DFT results

triclinic C₆H₁₀Cl₄N₄Sn in P1̄, no. 2, at a pressure of 4 GPa / DD-r2SCANH / computed bandgap 3.2 eV
tetragonal SSe₃Sn₅Te in I4mm, no. 107, +2% strain along [001], no Poisson relaxation / r2SCAN / computed bandgap 0.3 eV
CuIrSnSe4 in Imma / TASK / computed bandgap 0.7 eV
orthorhombic AsSSc₃Se in Imm2, no. 44, (001) biaxial strain, ε = -0.5% / HSE12s / computed bandgap 0.0 eV
Mg3Nb6O11 in P-3m1 / LC-ωPBE / computed bandgap 6.4 eV
hexagonal Ge₂V in P6₂22, no. 180 / vdW-DF2 / computed bandgap 0.0 eV
orthorhombic AuNaSe in Cmme, no. 67 / HSE06 / computed bandgap 2.9 eV
IrNi2Cu2Al5 in P4mm / vdW-DF-cx / computed bandgap 0.0 eV
trigonal CaH₂Se₂ in P3̄m1, no. 164, cell parameters taken from CaH₂S₂ / HISS / computed bandgap 3.9 eV
hexagonal Mo₂STe₃ in P6̄m2, no. 187, 12% unlike-species pairs, P3m1 ordering / rev-vdW-DF2 (remark: doubtful: a label or description may not fit the structure that was computed) / computed bandgap 0.0 eV
rhombohedral B₂BaO₄ in R3c, no. 161 / TASK / computed bandgap 7.5 eV [experiment: band gap = 6.2 eV (β, single crystal, 298 K, direct)]
orthorhombic Ag₂LiSe₄Ta in P222, no. 16 / HSE06 / computed bandgap 2.1 eV